First-principles data

Within HSE06, rhombohedral YOBr (R-3m) is found to have a calculated Eg of 4.91 eV. rhombohedral Na₂Mg₃Cl₈ (R-3m) was studied in r²SCAN, where its avg. Bader charge (Na) equals 0.89 e, its avg. Bader charge (Mg) equals 1.74 e and its avg. Bader charge (Cl) equals -0.88 e. Within r²SCAN, orthorhombic ZrCu₇In₅ (Imm2) is found to have a R(450 nm) of 58 %, a R(550 nm) of 54 %, a R(633 nm) of 58 % and a R(650 nm) of 59 %. Within r2SCAN+U, CrNb2O6 (C2/m) is found to have a Cr 3d orbital occupancy per atom of 4.3, a chromium 3d band centre (filled states only, valence band top at zero) of -1.69 eV, a Nb 4d orbital occupancy per atom of 2.6, a niobium 4d band centre (filled states only, valence band top at zero) of -6.01 eV, an O 2p orbital occupancy per atom of 4.9 and an oxygen 2p band centre (filled states only, valence band top at zero) of -4.82 eV.